First-principles data

tetragonal Na7O2Cl3 (space group No. 139) by the RPA on the volume (on PBEsol's orbitals) -> volume by the RPA 18.96 Å³ per atom
NaScZrO4 (space group Pmc21) by the RPA on the volume (on PBEsol's orbitals) -> volume by the RPA 12.23 Å³ per atom
Th2AlSi2 (space group Immm) by the RPA on the volume (on r2SCAN's orbitals) -> volume by the RPA 22.41 Å³ per atom
orthorhombic La2Ir5B4 (space group No. 69) by the RPA on the volume (on r2SCAN's orbitals) -> volume by the RPA 14.48 Å³ per atom
monoclinic AgInTeSe (space group No. 9) by the RPA on the volume (on r2SCAN's orbitals) -> volume by the RPA 30.46 Å³ per atom
monoclinic Cu2MgSiTeSe3 (space group No. 8) by the RPA on the volume (on r2SCAN's orbitals) -> volume by the RPA 23.27 Å³ per atom
trigonal Mg5O(OH)8 (space group No. 164) by the RPA on the volume (on r2SCAN's orbitals) -> volume by the RPA 8.26 Å³ per atom
orthorhombic CsK2Au7 (space group No. 65) by the RPA on the volume (on r2SCAN's orbitals) -> volume by the RPA 27.26 Å³ per atom